Calculated properties

[RPBE//r²SCAN+rVV10] rearranged form of fluorinated β-Ga2O3(010), with terminal F and bridging F, after replacing 1.5 O per nm² by 2 F each, reaction O(surface) + F2(g) → 2 F(surface) + 1/2 O2(g), 1.37 nm² cell (remark: not checked against measurements): mean differential reaction energy over the range from zero to this coverage = -3.58 eV
[RPBE//r²SCAN+rVV10] Br-covered Cu(110) at a coverage of 16.7 Br atoms/nm², starting from the clean surface, reaction Br(g) → Br(surface), periodic surface cell, 0.72 nm² in area (remark: r2SCAN+rVV10 missed its lab check; a rebuilt layer, which a real surface needn't reach): mean differential reaction energy over the range from zero to this coverage = -1.98 eV
[rev-vdW-DF2//r²SCAN+rVV10] hydroxylated bixbyite In2O3(111), with 3.4 bridging OH per nm², after replacing 0.6 OH per nm² by Br, reaction OH(surface) + HBr(g) → Br(surface) + H2O(g), periodic surface cell, 1.78 nm² in area (remark: not checked against measurements): mean differential reaction energy over the range from zero to this coverage = -1.16 eV
[rev-vdW-DF2//r²SCAN+rVV10] GaN(10-10) (initially clean) + 6.1 HF(ads) per nm², reaction HF(g) → HF(surface, split or whole), periodic surface cell, 0.99 nm² in area (remark: not checked against measurements): mean differential reaction energy over the range from zero to this coverage = -2.57 eV, mean ΔE_rxn from 4.1 nm⁻² up to this coverage = -2.39 eV